Task: estimate the ωB97X-D3(BJ) result for the pre-reaction complex of the gas-phase protolysis Ti(CH3O)F3 + CH3OH → Ti(CH3O)2F2 + HF (singlet).
Answer: scissile Ti–F bond distance 1.80 Å, Mayer bond order of the Ti–F bond broken in the reaction 0.85, scissile H–O bond distance 0.97 Å, Mayer bond order of the H–O bond broken in the reaction 0.95, Ti–O separation for the bond created by the reaction 2.27 Å and Mayer bond order of the new Ti–O bond made by the reaction 0.28